Calculated properties

Formula; Case; Theory; Remark; Result
reaction H2O + Si(GeH3)(OSiH3)3 → Si(OH)(OSiH3)3 + GeH4 in aqueous solution; in pure water, 1 M undissociated molecules, continuum solvation only; DLPNO-CCSD(T)/CBS//B3LYP-D4 plus ωB97M-V/SMD solvation; checked against only a few measurements; reaction free energy at 25 °C -107.8 kJ mol⁻¹
aqueous reaction H8F2O5Si5 (SMILES F[Si]1(F)O[SiH2]O[SiH2]O[SiH2]O[SiH2]O1) + H2O → SiF2(OH)(OSiH2OSiH2OSiH2OSiH2OH); in pure water, 1 M undissociated molecules, continuum solvation only; r²SCAN-D4/SMD//B3LYP-D4; checked against only a few measurements; reaction free energy at 25 °C 19.0 kJ mol⁻¹
the aqueous reaction H2O + Zr(OH)3(OSi(OH)3) → Si(OH)4 + Zr(OH)4; undissociated molecules at 1 mol/L in pure water, no explicit solvent; ωB97M-V/C-PCM//B3LYP-D4; checked against only a few measurements; reaction free energy at 25 °C 12.4 kJ mol⁻¹
reaction Si(NH2)3(CH2SiH3) + H2O → SiH3(CH3) + Si(OH)(NH2)3 in aqueous solution; in pure water, 1 M undissociated molecules, continuum solvation only; r²SCAN-D4/SMD//B3LYP-D4; checked against only a few measurements; reaction free energy at 25 °C -105.5 kJ mol⁻¹
reaction HF + In(OH)2(NH2)(H2O) → NH3 + InF(OH)2(H2O) in aqueous solution; in pure water, 1 M undissociated molecules, continuum solvation only; LC-ωPBE-D3(BJ)/SMD//B3LYP-D4; "checked against only a few measurements; the continuum hydrates HF too weakly"; reaction free energy at 25 °C -5.2 kJ mol⁻¹
reaction HF + Si(OH)3(OSiF3) → SiF3(OH) + SiF(OH)3 in aqueous solution; in pure water, 1 M undissociated molecules, continuum solvation only; LC-ωPBE-D3(BJ)/SMD//B3LYP-D4; "checked against only a few measurements; the continuum hydrates HF too weakly"; reaction free energy at 25 °C -32.0 kJ mol⁻¹
reaction Br2 + In(OH)2(SbH2)(H2O) → SbH2Br + InBr(OH)2(H2O) in aqueous solution; in pure water, 1 M undissociated molecules, continuum solvation only; DLPNO-CCSD(T)/CBS//B3LYP-D4 plus ωB97M-V/SMD solvation; checked against only a few measurements; reaction free energy at 25 °C -235.2 kJ mol⁻¹
aqueous reaction H8F2O5Si5 (SMILES F[Si]1(F)O[SiH2]O[SiH2]O[SiH2]O[SiH2]O1) + H3PO4 → SiF2(OP(O)(OH)2)(OSiH2OSiH2OSiH2OSiH2OH); in pure water, 1 M undissociated molecules, continuum solvation only; ωB97M-V/SMD//B3LYP-D4; checked against only a few measurements; "reaction free energy at 25 °C 40.5 kJ mol⁻¹; Δ_rE (electronic) -17.0 kJ mol⁻¹"
the aqueous reaction HF + SiF(OH)2(OSiH3) → SiH3(OH) + SiF2(OH)2; undissociated molecules at 1 mol/L in pure water, no explicit solvent; ωB97M-V/SMD//B3LYP-D4; "checked against only a few measurements; the continuum hydrates HF too weakly"; "reaction free energy at 25 °C -25.3 kJ mol⁻¹; Δ_rE (electronic) -19.7 kJ mol⁻¹"
reaction CH3C(O)OOH + SiHF2(SiH3) → CH3COOH + SiF2(OH)(SiH3) in aqueous solution; in pure water, 1 M undissociated molecules, continuum solvation only; ωB97M-V/SMD//B3LYP-D4; checked against only a few measurements; "reaction free energy at 25 °C -458.3 kJ mol⁻¹; Δ_rE (electronic) -465.2 kJ mol⁻¹"
reaction HF + Si(GeH3)(OSiH3)3 → SiF(OSiH3)3 + GeH4 in aqueous solution; in pure water, 1 M undissociated molecules, continuum solvation only; LC-ωPBE-D3(BJ)/SMD//B3LYP-D4; "checked against only a few measurements; the continuum hydrates HF too weakly"; reaction free energy at 25 °C -130.9 kJ mol⁻¹
reaction SiCl4 + H2O → HCl + SiCl3(OH) in aqueous solution; in pure water, 1 M undissociated molecules, continuum solvation only; LC-ωPBE-D3(BJ)/SMD//B3LYP-D4; checked against only a few measurements; reaction free energy at 25 °C -25.0 kJ mol⁻¹
aqueous reaction HF + H14Si9 (SMILES [SiH2]1[SiH]2[SiH2][SiH]3[SiH2][SiH]1[SiH2][SiH]3[SiH2]2) → H13FSi9 (SMILES F[Si]12[SiH2][SiH]3[SiH2][SiH]([SiH2][SiH]1[SiH2]3)[SiH2]2) + H2; in pure water, 1 M undissociated molecules, continuum solvation only; ωB97M-V/C-PCM//B3LYP-D4; checked against only a few measurements; reaction free energy at 25 °C -72.3 kJ mol⁻¹
aqueous reaction CH3COOH + In(OH)2(AsH2)(H2O) → In(OH)2(OC(O)(CH3))(H2O) + AsH3; in pure water, 1 M undissociated molecules, continuum solvation only; PBE0-D3(BJ)/SMD//B3LYP-D4; checked against only a few measurements; reaction free energy at 25 °C 24.4 kJ mol⁻¹
reaction HF + SiH(OH)2(GeH3) → SiHF(OH)2 + GeH4 in aqueous solution; in pure water, 1 M undissociated molecules, continuum solvation only; LC-ωPBE-D3(BJ)/SMD//B3LYP-D4; "checked against only a few measurements; the continuum hydrates HF too weakly"; reaction free energy at 25 °C -139.3 kJ mol⁻¹
reaction H2O2 + SiH(OH)(SiH3)2 → H2O + Si(OH)2(SiH3)2 in aqueous solution; in pure water, 1 M undissociated molecules, continuum solvation only; ωB97M-V/C-PCM//B3LYP-D4; checked against only a few measurements; reaction free energy at 25 °C -428.7 kJ mol⁻¹